Calculated properties

Ge2CTe6 [C222] by DFT (LDA) (remark: doubtful) => average DOS within approximately ±0.2 eV of the Fermi level 0.268 states/eV per atom
orthorhombic AgNS$_2$ [No. 44], at 2 GPa by PBE+D3(BJ) => average DOS within approximately ±0.2 eV of the Fermi level 0.444 states/eV per atom, mean Fermi velocity ⟨v$_F$⟩ 4.268 10⁵ m/s
half-Heusler NiSbZn, using the NiMnSb cell parameters by DFT-PBEsol => average DOS within approximately ±0.2 eV of the Fermi level 0.361 states/eV per atom, mean Fermi velocity ⟨v$_F$⟩ 8.720 10⁵ m/s, largest atomic spin magnetic moment 0.000 μB
hexagonal Ni-Cu-Al compound NiCuAl$_6$ [No. 187] by DFT-PBEsol => average DOS within approximately ±0.2 eV of the Fermi level 0.492 states/eV per atom
trigonal Ta$_2$NbC$_3$ (tantalum niobium carbide) [No. 164] by DFT-PBEsol => average DOS within approximately ±0.2 eV of the Fermi level 0.319 states/eV per atom, G$_{VRH}$ 227.9 GPa, Hill-averaged Young's modulus 557.6 GPa, elastic constant C$_{11}$ 627.7 GPa, elastic constant C$_{12}$ 168.8 GPa, elastic constant C$_{13}$ 213.2 GPa
tetragonal Pt$_5$InP (platinum indium phosphide) [No. 123] by DFT-PBE => average DOS within approximately ±0.2 eV of the Fermi level 0.194 states/eV per atom
niobium (Nb) by DFT-PBE => average DOS within approximately ±0.2 eV of the Fermi level 1.542 states/eV per atom, mean Fermi velocity ⟨v$_F$⟩ 5.521 10⁵ m/s
trigonal S$_3$Se$_3$Sn$_2$V [No. 156] by DFT (LDA) => average DOS within approximately ±0.2 eV of the Fermi level 0.271 states/eV per atom, spin polarization around the Fermi energy 58.61 %, largest atomic spin magnetic moment 1.060 μB